Computed values

According to PBEsol ΔSCF on r2SCAN+rVV10 geometries, a surface Ru atom (bonded to H and 9 Ru, and to C of the adsorbate; level with the adsorbate-free surface's top heavy atom) beside intact adsorbed butanal on bare Ru(0001) (coverage 0.99 per nm²) (remark: its lab check passed, but had no case like this) has a Ru 3d5/2 binding energy (referenced to the Fermi level, calibrated to one measured line) of 279.79 eV and a ΔBE(Ru 3d5/2) vs. the substrate peak of -0.20 eV.

According to r2SCAN ΔSCF on r2SCAN+rVV10 geometries, a surface Ru atom (bonded to 6 Al and 4 Ru, and to N of the adsorbate; 0.2 Å above the adsorbate-free surface's top heavy atom) beside intact adsorbed SiH3(NMe2) on clean RuAl(110) (coverage 1.00 per nm²) (remark: its lab check passed, but had no case like this; its calibration, in a metal, may not carry over; at best metastable, as a reacted form is lower) has a Ru 3d5/2 binding energy (referenced to the Fermi level, calibrated to one measured line) of 278.89 eV.

According to PBEsol ΔSCF on r2SCAN+rVV10 geometries, a Ru atom (in a molecule with no bond to the surface; bonded to 10 C) of intact adsorbed (2,4-dimethylpentadienyl)(ethylcyclopentadienyl)ruthenium on OH-terminated amorphous SiO2 (4.1 OH nm⁻²) (coverage 0.69 per nm²) (remark: its lab check passed, but had no case like this; one small patch, and a learned potential made the glass; the surface is metastable, as it has a lower form; its calibration, in a metal, may not carry over; less sure for a transition metal in a compound) has a Ru 3d5/2 BE (vs. E_vac of the adsorbate-free surface, one-point calibration to experiment) of 285.75 eV.